First-principles data

diamond cubic Si in Fd-3m, C on Si's site next to interstitial Ni, charge 0, atom: Ni with 7 Si at 2.26 to 2.92 Å, part of the defect by HSE06 ΔSCF on r2SCAN geometries (remark: such values missed their lab check, which had only other elements; one k-point can split like atoms by about 0.3 eV) => core-level Ni 2p binding-energy shift (relative to interstitial Ni at charge 0) 0.12 eV